Calculated properties

β-Si3N4 (0001) face with 6.0 NH2/nm² plus 6.0 NH/nm², after 6.0/nm² of the NH2 were swapped for Cl, one impact of a neutral 25 eV Ar atom, along the normal, straight-in line passing 0.08 Å from H (z = +0.7 Å) and 0.49 Å from N (z = −0.1 Å), z from the top, slab at 0 K by PBEsol on r²SCAN geometries (remark: not checked against measurements; one trajectory, not a mean) → lasting change in total energy on going from the undisturbed target and free incident particle to the relaxed target plus any departed particles at rest 1.84 eV
α-Al2O3 in R-3c, C on O's site next to Zr on Al's site, charge 0, spin 1/2, about C1 symmetry, nucleus: Al with 5 O at 1.83 to 2.07 Å and 1 C at 1.94 Å, 1.94 Å from the atom with the most spin by r²SCAN on HSE06 geometries (remark: the isotropic part lacks core polarization) → ²⁷Al isotropic hyperfine coupling constant -31.4 MHz, ²⁷Al anisotropic hyperfine constant b (A∥ = a + 2b) 2.07 MHz
single Ru adatom on Cu(111) with Cr in a quarter of its top layer by r²SCAN+rVV10 (remark: not checked against measurements; the search for paths was incomplete; the program warned about an electronic state; functionals disagree on its spin; the added element's arrangement is assumed) → hopping barrier along the easiest diffusion direction 0.057 eV, exchange-mechanism migration barrier of the adatom at the surface 0.752 eV
interstitial N2 in a-InGaZnO with In:Ga:Zn = 2:2:1, average over sites adjacent to voids by HISS + transition-state theory with r²SCAN prefactors (remark: a learned potential made the glass; not checked against measurements; a lower hop is often missed; one hop doesn't show how mobile it is) → decimal logarithm of the lowest-barrier N2 hopping rate per second at 100 °C, charge 0 -5.2, decimal logarithm of the lowest-barrier N2 hopping rate per second at 250 °C, charge 0 -0.1, decimal logarithm of the lowest-barrier N2 hopping rate per second at 400 °C, charge 0 2.7
Mo(NH3)(CO)5* → Mo(CO)5* + NH3* on the Mo/N-terminated β-Mo2N(001) surface by rev-vdW-DF2 (remark: this method puts whole depositions too far uphill; the program warned about an electronic state) → reaction energy at infinite separation of the adsorbed species -0.91 eV
tetragonal strontium titanate in I4/mcm, Cr_Ti, total spin moment of 2 μB in the 0 charge state and 3 μB in the -1 charge state by r2SCAN meta-GGA (remark: depends on the cell's size; may include a distortion of the host itself) → mass-weighted displacement ΔQ between charge states 0 and -1 2.55 amu^½ Å, maximum ionic displacement between the 0 and -1 charge states 0.13 Å
substitutional P on the Si site with added H near the SiO2/4H-SiC{0001} interface, 4H-SiC(0001) Si-face/SiO2, interface no. 1, 3.2 Å on the semiconductor side by TASK (remark: one site in one model; a metastable level in HSE06; the same calculation in HSE06 missed its lab check) → +1/0 CTL referenced to the 4H-SiC VBM 1.24 eV
interstitial hydrogen just below the scandium-terminated (010) surface of ScSi, axes c < a < b, the most weakly bound atom of an adsorbed layer of 10.3 H atoms/nm² (6 per cell), with the others left on the surface, most stable site up to 2.15 Å deep by BEEF-vdW on rescaled rev-vdW-DF2 geometries (remark: the same calculation in rev-vdW-DF2 missed its lab check on pure metals) → energy relative to the H adatom 0.62 eV
NiCl2* + H* → NiCl* + HCl* at the Si-terminated (111) facet of NiSi2 with 7.8 H per nm² already preadsorbed, 1.15 nm² surface supercell by RPBE//rev-vdW-DF2 (remark: this method puts whole depositions too far uphill; the layer rearranges into a higher form than its reference, and a lower one may exist; it may split as it lands; an adsorbed state may be short-lived) → reaction energy at infinite separation of the adsorbed species 0.07 eV
amorphous oxide of In and Zn in the atomic ratio 1:2, O atom (bonded to 4 Zn; 2.83 Å from the defect) at interstitial H (charge +1; as a hydroxyl; nearest metals Zn at 2.5 Å, In at 2.6 Å, Zn at 2.6 Å, Zn at 2.6 Å and In at 3.0 Å) by r2SCAN meta-GGA (remark: such values missed their lab check; a learned potential made the glass; includes a lasting rearrangement of the glass) → nuclear quadrupole coupling constant C_Q of ¹⁷O 1.79 MHz, EFG asymmetry parameter η 0.86
clean (100) surface of TiN, surface Ti atom (bonded to 5 N, and to Cl of the adsorbate; level with the adsorbate-free surface's top heavy atom; one of 3 alike) beside intact adsorbed MoOCl4, surface coverage 0.86 nm⁻² by RPBE ΔSCF on r²SCAN+rVV10 geometries (remark: its lab check passed, but had no case like this; partly dissociated, with a bond stretched by over 18%; may be in another magnetic state; may include a change of magnetic state) → Ti 2p3/2 BE shift from the substrate signal -0.13 eV
Si–N bond scission by N(CH3)4⁺/OH⁻ in water for the Si(NH2)F2-NHSiH3 cluster model of silicon nitride, associative route in 1 M pre-associated etchant with 3 extra explicit solvent waters by PBE0-D3(BJ)/SMD//B3LYP-D4 (remark: this method missed its lab check; in ωB97M-V/SMD it lies below a neighboring minimum, so is no barrier from that side) → free energy of the third transition state (Si-N bond breaking with hydrogen transfer) with respect to the isolated reactants at 25 °C 2.4 kJ mol⁻¹